Task: estimate the DFT (r2SCAN) result for O trapped at a vacancy of Ta in Ta5N6 [P63/mcm] (the lowest of the inequivalent Ta sites, O next to 2 Ta and 4 N) (remark: the real crystal is probably full of vacancies, unlike this ideal one).
Answer: shortest O-Ta distance 1.89 Å, shortest O-N distance 2.34 Å and distance of O from the nearest ideal Ta site (a vacated one) 1.17 Å